First-principles data

Formula  Space group  Method  Calculated density [g/cm^3]  Formation energy with respect to competing phases [meV/atom]  Atomisation energy per atom [eV atom⁻¹]  N(E_F) [per eV per atom]
Ta6Mo5Mn  Immm, orthorhombic  r²SCAN  13.61  25  6.76  0.63